1. trigonal NbW₂MoS₈ [P3m1], neutral Nb-on-W antisite (site 2 of 2), 36-atom cell, from the pure elements: PBE+D3(BJ) E_f -0.70 eV
2. monoclinic PtPdSe₂S₂ [P2₁/c], neutral vacant S site, 24-atom cell, from the pure elements: DFT-LDA E_f 2.82 eV
3. Lu2AlGaB8 [Amm2], neutral Ga-on-Lu antisite, 24-atom cell, from the pure elements: MACE-MPA-0 (machine-learned potential) E_f 4.72 eV
4. trigonal GaAlNAs [P3m1], neutral vacant As site (next to 3 Al and 1 Ga), 32-atom cell, from the pure elements: PET-MAD-S 1.6 (machine-learned potential) E_f 1.54 eV
5. InAu7O4 [C2/m], neutral Au vacancy (site 4 of 4), 36-atom cell, from the pure elements: GGA-PBE E_f -0.43 eV
6. InAl3N4 [P3m1], neutral N vacancy (site 1 of 4), 32-atom cell, from the pure elements: PBE+D3(BJ) (remark: doubtful: it includes the strain energy of another functional's geometry) E_f 5.60 eV
7. trigonal AgCuAl₃ [P3m1], neutral vacant Al site (12-fold site), 30-atom cell, from the pure elements: SevenNet-0 (machine-learned potential) E_f 0.06 eV
8. SnSi7 [P-43m], neutral Si-on-Sn antisite, 32-atom cell, Sn-rich: PET-OMat-S (machine-learned potential) E_f -0.68 eV
9. Ge2SnSiO8 [P1], neutral O vacancy (site 2 of 8), 36-atom cell, from the pure elements: GGA-PBE (remark: doubtful: it includes the strain energy of another functional's geometry) E_f 2.54 eV
10. TaWN2 [Pmm2], neutral W vacancy, 32-atom cell, from the pure elements: vdW-DF (remark: doubtful: it includes the strain energy of another functional's geometry) E_f -2.84 eV
11. trigonal LiAg [P3m1], neutral vacant Ag site (site 2 of 2), 36-atom cell, Ag-rich: PBE+D3(BJ) (remark: doubtful: it includes the strain energy of another functional's geometry) E_f 1.24 eV
12. monoclinic Sc₆InN₇ [C2/m], neutral In-on-Sc antisite (site 3 of 3), 28-atom cell, from the pure elements: SevenNet-l3i5 (machine-learned potential) E_f 4.68 eV
13. tetragonal Pb₃Si₂C [I4̄m2], neutral vacant Si site, 30-atom cell, from the pure elements: GGA-PBE (remark: doubtful: it includes the strain energy of another functional's geometry) E_f -1.09 eV
14. trigonal MgZnTe₂ [P3m1], neutral vacant Te site (next to 3 Mg and 1 Zn), 36-atom cell, from the pure elements: PET-MAD-S 1.6 (machine-learned potential) E_f 3.70 eV
15. hexagonal Ge₅Si [P6₃mc], neutral vacant Ge site (site 2 of 5), 36-atom cell, Ge-rich: MACE-MPA-0 (machine-learned potential) E_f 2.09 eV
16. orthorhombic Fe₇Ni [Cmmm], neutral vacant Ni site, 32-atom cell, Ni-rich: PET-OMat-S (machine-learned potential) E_f 1.95 eV